First-principles data

Q: What does LDA give for NiAl2 (space group #225)?
A: The enthalpy of formation is -0.48 eV/atom.